Computed values

[r2SCAN+rVV10] free-standing ZrO2 slab (parent phase: polar orthorhombic Pca21, orientation: (111), cation layers: 5), polar c axis, coverage of 4 H2O per 46 Å² on each face (remark: not checked against measurements): distance between cation planes 1 and 2, counting from the positively polarised side = 2.996 Å, distance between cation planes 2 and 3, counting from the positively polarised side = 2.988 Å, distance between cation planes 3 and 4, counting from the positively polarised side = 2.986 Å, distance between cation planes 4 and 5, counting from the positively polarised side = 2.971 Å
[r2SCAN+rVV10] m-HfO2 (100) slab in vacuum (P21/c, 6 cation layers), 1 HCl adsorbed on each surface per 27 Å² cell (remark: not checked against measurements): out-of-plane distance between metal-ion layers 1 and 2, numbered from each free surface and averaged over the two = 2.237 Å, out-of-plane distance between metal-ion layers 2 and 3, numbered from each free surface and averaged over the two = 2.780 Å, out-of-plane distance between metal-ion layers 3 and 4, numbered from each free surface and averaged over the two = 2.231 Å
[r2SCAN+rVV10] a free-standing (011) film of 8 cation layers cut from monoclinic (P21/c) Hf0.5Zr0.5O2, Hf and Zr in alternate planes, with 3 × (O replaced by NH) on each face per 38 Å² cell (remark: not checked against measurements; sensitive to the arrangement of H): separation of cation layers 1 and 2 (layer 1 at the face with the higher vacuum level) = 1.363 Å, separation of cation layers 2 and 3 (layer 1 at the face with the higher vacuum level) = 2.176 Å, separation of cation layers 3 and 4 (layer 1 at the face with the higher vacuum level) = 1.531 Å, separation of cation layers 4 and 5 (layer 1 at the face with the higher vacuum level) = 2.151 Å, separation of cation layers 5 and 6 (layer 1 at the face with the higher vacuum level) = 1.533 Å, separation of cation layers 6 and 7 (layer 1 at the face with the higher vacuum level) = 2.172 Å